First-principles data

formula & symmetry & method & spectral bandwidth of optical hyperbolicity [eV] & chroma C* & lightness index L* & CIELAB a* & CIELAB b* & minimum plasma energy over polarizations [eV] \\
\hline
PaZrTc2 & P21/m & r²SCAN & 0.00 & 1 & 82.7 & 0.00 & 1 & 2.29 \\
MoRu3 & P-6m2 & r²SCAN & 0.00 & 3 & 86.6 & -3 & -1 & 6.50 \\
Pd7Se4 & P21212 & r2SCAN+rVV10 & 0.00 & 7 & 78 & -1 & 7 & 2.04 \\
LiSb4Te7 & P-3m1, No. 164 & r2SCAN+rVV10 & 0.00 & 1 & 83 & 0.00 & -1 & 1.00 \\
Pr3RuCl3 & Pnma, No. 62 & r²SCAN & 0.00 & 4 & 66 & 3 & 1.2 & 0.69 \\
Mn4Co5Ga & P4/mmm, No. 123 & r²SCAN & 0.00 & 6 & 74 & 0.00 & -6 & 0.34 \\
La2CCl & R-3m, No. 166 & r²SCAN & 0.57 & 6 & 52 & 6 & -2 & 1.77 \\
Nb3Cr3N & Fd-3m & r²SCAN & 0.00 & 2 & 82 & -1 & 2 & 1.89 \\
SrCoGa4 & Pmma, No. 51 & r²SCAN & 0.00 & 1 & 79.8 & 0.00 & 0.0 & 3.20 \\
Mn4FeGe3 & P-31m, No. 162 & r²SCAN & 0.00 & 4 & 78 & 1 & 4 & 2.74 \\
La3Ag11 & Immm & r2SCAN+rVV10 & 0.00 & 9 & 83 & -1 & 9 & 3.01 \\
Y5Si3H & P6_3/mcm, No. 193 & r²SCAN & 0.00 & 3 & 72 & -1 & -3 & 1.81 \\
Ca3Cu2Ge3 & Cmcm, No. 63 & r²SCAN & 0.00 & 3 & 74 & 2 & -2 & 2.79 \\
triclinic Mn4Al11 & - & r²SCAN & 0.00 & 1 & 77 & 1 & 0.0 & 1.90 \\
NbSe5 & Cmcm, No. 63 & r²SCAN & 0.06 & 7 & 67 & 1 & 7 & 0.80 \\
Co3Al2Si & P-3m1, No. 164 & r²SCAN & 0.00 & 1 & 68.8 & 0.00 & -1 & 5.36 \\